Computed values

MgNi4O8 (R-3m), temperature: 600, mass of: Mg, mass: 87.6
functional: Boltzmann equation in r2SCAN+U, with Mg's mass set to 87.6
remark: without scattering by spins
κ$_{ph}$ along b (600 K, Peierls–Boltzmann equation, r²SCAN+U, mass substitution on one element): 12.99 W/m-K
lattice thermal conductivity along the c axis at 600 K (BTE, r2SCAN+U, one element's mass altered): 3.83 W/m-K